Simulation summary

Measurements on NiPt (disordered, Fm-3m) at ambient pressure find a saturation moment per atom of 0.25 μB (disordered, vibrating sample magnetometer). We ran MS1 on NiPt (#51) (at 3 GPa) and found that its magnetic moment is 0.69 μB/atom.

When ordered SnSe0.5Te0.5 (#31) is calculated with r2SCAN+rVV10, the d_max from Sn to its first coordination shell is 2.968 Å.

We ran DFT (r2SCAN) on Hf2Pt3Cu3 (#47) and found that its average volume per atom is 15.2 Å³ per atom.

When LaIr2Ga2 (#139) is calculated with optB86b-vdW, the density of electronic states g(E) within roughly 0.2 eV on either side of the Fermi level is 0.460 states/eV per atom.

In the lab, HfC (Fm-3m) shows a Poisson's ratio of 0.17 (298 K, approximate value) and a Debye temperature of 549 K (calorimetric, per gram-atom of alloy, low-temperature heat capacity). We ran AM05 on rock-salt hafnium(IV) carbide and found that its ν (Hill average) is 0.194, its polycrystalline longitudinal elastic wave velocity v_l is 6.316 km s⁻¹, its S-wave velocity of the polycrystalline material is 3.891 km s⁻¹ and its elastic-constant Debye temperature T_D is 555.1 K.

We ran HSE12 on delta-Al3Ni2 (+2.25% shear strain between [1-100] and [0001]) and found that its density of electronic states g(E) within roughly 0.2 eV on either side of the Fermi level is 0.186 states/eV per atom.

When CrPSiO (#26) (spins parallel) is calculated with DFT (r2SCAN), the density of electronic states g(E) within roughly 0.4 eV on either side of the Fermi level is 0.312 states/eV per atom, the spin polarization ratio near the Fermi energy is 1.59 % and the largest single-site spin moment (m_max) is 3.599 Bohr magnetons.

We ran DFT (PBEsol) on ordered In0.5Ga0.5Se (#84) and found that its RI at 193 nm is 1.501, its extinction coefficient at 193 nm is 1.801 and its polarization-averaged long-wavelength refractive index is 2.705.

When K2Ag2TiSe4 (#21) is calculated with DFT (PBEsol), the average volume per atom is 26.7 Å³ per atom.

When wurtzite gallium monoarsenide (#186) (+3.6% shear strain between [0001] and [1-100]) is calculated with PBEsol+D3(BJ), the energy difference ΔE with respect to the unstrained lattice is 3.142 meV atom⁻¹ and the shear stress is 1.243 GPa.

We ran PET-OMAD-S (machine-learned potential) on Pd3ZnO6 (#65) (-1% uniaxial strain along [010]) and found that its average volume per atom is 10.8 Å³ per atom.

When CoIn8 (#189) is calculated with PET-OMat-S (machine-learned potential), the elastic modulus C11 is 34.50 GPa, the elastic modulus C12 is 35.38 GPa, the elastic modulus C13 is 27.65 GPa, the elastic modulus C33 is 47.45 GPa and the elastic modulus C44 is 10.55 GPa.